Formula, System, Functional, Remark, Film energy relative to the polar orthorhombic phase (Pca2_1) film [meV per formula unit]
Pca2₁ ZrO2 with 6.25% Si on the cation sites, "Zr30Si2O64 SQS supercell, one configuration, matched to the polar phase's (001) plane at -2% biaxial strain, own lowest-energy orientation", HSE06 on r2SCAN+rVV10 geometries, not checked against measurements, -1.3